DFT results

A sheet of ZrSnS4 (space group C2/m) (2 layers) was studied in LAK, where its ionization potential equals 7.03 eV.
A film with its surfaces parallel to the (110) planes of BN (about 9 Å thick) was studied in HSE06@PBE, where its ionization potential equals 7.58 eV.
The (110) face of PtSnSe4 (space group Imma, orthorhombic) (8.2 Å film) was studied in PBE, where its ionization potential equals 5.47 eV.
The (010) face of Sr3P4 (space group Fdd2, orthorhombic) (4.3 Å film) was studied in PBE, where its ionization potential equals 3.23 eV.
The (100) surface of tetragonal SrHfO3 (space group I4/mcm) (11.6 Å film) was studied in PBE, where its ionization potential equals 5.98 eV.
Within optB86b-vdW, a sheet of Al2TeS (remark: doubtful) is found to have an ionization potential of 5.13 eV.
The (100) face of Li3SbO4 (space group I4/mmm, tetragonal) (10.4 Å film) was studied in r2SCAN, where its ionization potential equals 6.02 eV.
In experiments on TiO2 (phase not stated), the ionisation energy is 7.3 eV. Within PBE0, the (100) face of TiO2-II (space group Pbcn, orthorhombic) (11.3 Å film) is found to have an ionization potential of 9.34 eV.
The (11-20) face of TaScBa2S6 (space group R-3, rhombohedral) (10.6 Å film) was studied in HSE06, where its ionization potential equals 6.37 eV.
Within r²SCAN+D3(BJ), a sheet of ZnTiAs2S8 (space group C2) (1 layer) is found to have an ionization potential of 6.21 eV.
A 2D sheet of BiSbTe3 (space group R3m, rhombohedral) (1 layer) was studied in r2SCAN (remark: doubtful), where its ionization potential equals 5.20 eV.
Within MS2, the (10-10) face of 4H-SiC (10.7 Å film, hydrogen-capped) is found to have an ionization potential of 5.29 eV.
Within PBE+D3(BJ), the (0001) face of akimotoite (MgSiO3) (9.1 Å film) is found to have an ionization potential of 5.28 eV.
The (100) face of GaTlTe2 (space group I4/mcm, tetragonal) (12.5 Å film) was studied in r2SCAN, where its ionization potential equals 5.59 eV.
The (100) surface of GeSi3 (space group C2) (10.1 Å film, hydrogen-capped) was studied in PBEsol, where its ionization potential equals 4.18 eV.
Within PBE, the (100) face of rutile GeO2 (space group P4_2/mnm, tetragonal) (8.9 Å film) is found to have an ionization potential of 8.38 eV.